Compound, Case, Functional, Remark, Result
C substituting for one Si atom at a depth of 1.9 Å in Si-terminated TaSi₂(101̄2), C relaxes off the site, RPBE on rescaled rev-vdW-DF2 geometries, the same calculation in rev-vdW-DF2 missed its lab check on pure metals, "substitution energy (C taken from gaseous CH4 minus 2 H2, Si returned to solid Si) 3.48 eV; segregation energy (from the like site 4.2 Å deep, negative if this site is favored) -1.09 eV"
dissociative electron capture by gaseous HfF₄(OH₂) to form atomic fluorine and HfF₃(OH₂)⁻ (a loose cluster of fragments), -, B2GP-PLYP-D3(BJ)//ωB97X-D3(BJ), not checked against measurements, thermochemical threshold energy at 0 K 6.13 eV